rhombohedral LiSbTe2 (R-3m), gap: HSE06, wavelength: 589, thickness: 500
functional: r2SCAN+rVV10 with independent particles and HSE06's gap
high-frequency dielectric constant ε∞ in the independent-particle approximation: 18.51

monoclinic Y2CaC6 (C2/m)
functional: DFT-r2SCAN
smallest eigenvalue of the plasma frequency tensor: 3.36 eV
solar absorptance of a flat surface: 29 %
−Re(ε)/Im(ε) at a wavelength of 532 nm: 2.96
power reflection coefficient at 532 nm: 67 %
visible light transmission (VLT) at 10 nm film thickness: 88 %